{"compound": "AgScS2", "space_group": "P-42_1m", "method": "HSE12s", "elastic Debye temperature [K]": 340.4}
{"compound": "K2NaBr3", "space_group": "I4/mmm", "method": "DFT (LDA)", "elastic Debye temperature [K]": 199.9}
{"compound": "Zn3CdSe3Te", "space_group": "Cm", "method": "PET-OMAD-S (machine-learned potential)", "elastic Debye temperature [K]": 227.6}
{"compound": "Bi2Sr2Ba2O", "space_group": "I4/mmm", "method": "HSE12+SOC", "elastic Debye temperature [K]": 196.2}
{"compound": "NbHf3C4", "space_group": "Pmmm", "method": "DFT-PBEsol", "elastic Debye temperature [K]": 598.2}
{"compound": "AuSr2P", "space_group": "R-3m", "method": "PET-MAD-S 1.6 (machine-learned potential)", "elastic Debye temperature [K]": 208.0}
{"compound": "Hf2Ba3S7", "space_group": "I4/mmm", "method": "DFT-PBEsol", "elastic Debye temperature [K]": 286.6}
{"compound": "VPdAl2", "space_group": "P4/mmm", "method": "DFT-PBEsol", "elastic Debye temperature [K]": 457.8}
{"compound": "Ga2Al3As5", "space_group": "C2", "method": "PET-OMAD-S (machine-learned potential)", "elastic Debye temperature [K]": 339.8}
{"compound": "AlMoNbTa", "space_group": "P4mm", "method": "DFT-PBEsol", "elastic Debye temperature [K]": 364.3}
{"compound": "B2NP", "space_group": "R3m", "method": "GFN1-xTB (tight binding)", "elastic Debye temperature [K]": 1178}
{"compound": "V2W2CN3", "space_group": "Pm", "method": "DFT-PBEsol", "elastic Debye temperature [K]": 522.6}
{"compound": "SnY2S", "space_group": "R-3m", "method": "HSEsol", "elastic Debye temperature [K]": 205.9}
{"compound": "Zn2Ba3P4", "space_group": "C2/m", "method": "DFT-HSE06", "elastic Debye temperature [K]": 287.7}
{"compound": "InGaAlAs3", "space_group": "Cm", "method": "GFN1-xTB (tight binding)", "elastic Debye temperature [K]": 228.3}
{"compound": "IrLiK2Cl6", "space_group": "I4/m", "method": "DFT-r2SCAN", "elastic Debye temperature [K]": 203.4}
{"compound": "Ca2SrP2", "space_group": "P-3m1", "method": "DFT-PBEsol", "elastic Debye temperature [K]": 322.2}
{"compound": "Li2BaSrP2", "space_group": "P-3m1", "method": "N12", "elastic Debye temperature [K]": 351.8}
{"compound": "HfTiO4", "space_group": "P21/m", "method": "DFT-PBEsol", "elastic Debye temperature [K]": 445.5}
{"compound": "NaSe2F2", "space_group": "C2/m", "method": "DFT-PBEsol", "elastic Debye temperature [K]": 226.9}
{"compound": "Al2Ag2Se3Te", "space_group": "C2", "method": "PET-OMAD-S (machine-learned potential)", "elastic Debye temperature [K]": 204.2}
{"compound": "Nb5Ti", "space_group": "C2/m", "method": "DFT-PBEsol", "elastic Debye temperature [K]": 251.4}
{"compound": "Sb2SO6", "space_group": "C2/c", "method": "DFT-PBEsol", "elastic Debye temperature [K]": 276.1}
{"compound": "2H-metallic silver", "experimental value": "Ag (Fm-3m): Debye temperature 220 K (approximate value)", "method": "DFT-PBEsol", "elastic Debye temperature [K]": 238.8}